First-principles data

Q: What does LAK on r2SCAN geometries give for an O atom (bonded to 3 Ga and 1 Zn at 1.86 to 2.17 Å) in am-InGaZnO4 (defect-free, quenched sample 7) (remark: such values missed their lab check; a learned potential made the glass; the sign means little, as η is near 1)?
A: The ¹⁷O quadrupole coupling C_Q (eQV_zz/h) is 3.79 MHz.

Q: What does LAK on r2SCAN geometries give for an O atom (bonded to 2 In and 1 Zn; to 2 In and 2 Zn without the defect; 3.84 Å from the defect) at an O vacancy (charge +2; the missing O was bonded to 3 In; nearest metals In at 1.9 Å, In at 2.1 Å, In at 2.6 Å, Zn at 2.9 Å and Zn at 3.3 Å) in amorphous oxide of In and Zn in the atomic ratio 1:1 (remark: such values missed their lab check; a learned potential made the glass)?
A: The ¹⁷O quadrupole coupling C_Q (eQV_zz/h) is 4.08 MHz.